Crystal  Space group  Theory  Result
tetragonal Mg4CdSe5  I-4, No. 82  r2SCAN+rVV10  bulk modulus 51 GPa
orthorhombic ScRhGe  Pnma, No. 62  r2SCAN+rVV10  ρ_calc 7.40 g/cm3; energy above the convex hull of competing phases -60 meV/atom; cohesive energy Ec 5.75 eV per atom; N(EF) 0.33 per eV per atom
anti-Ruddlesden–Popper Ca4As2O  -  r2SCAN  ρ_calc 3.42 g/cm3; energy above the convex hull of competing phases -51 meV/atom; cohesive energy Ec 4.37 eV per atom
monoclinic AgCdAlS3  Cm, No. 8  r2SCAN+rVV10  atomic volume 22.3 Å^3/atom